vdW-DF2 gives a (101) film of Ti3Ir2Pt (about 11 Å thick ({301} on the underlying tetragonal axes), with Co for the outermost Ir) a computed energy gap of 0.00 eV.
hybrid DFT (HSE06) predicts that a NiTiHf2(110) slab in P4/mmm (t_film = 8.8 Å) has a computed energy gap of 0.00 eV.
HISS predicts that a ZrAuInTe3(010) slab in P2_1/m (t_film = 8.1 Å) has a computed energy gap of 1.14 eV.
hybrid DFT (HSE06) gives UCs2O4 in I4/mmm a computed energy gap of 3.76 eV.